compound  system  theory  remark  stable charge state q at EF = EV (4H-SiC) [e]  most stable charge state when EF lies at the CBM of 4H-SiC [e]
O interstitial near the SiO2/4H-SiC(11-20) interface  d = 0.4 Å into a-SiO2 (interface 2), coordination 1 C + 2 Si for charge 0 and 2 Si for charge -2  TASK  one site in one model; shallow levels aren't counted; its rebonding leaves an atom further out short of a bond; its depth differs with its charge  0.00  -2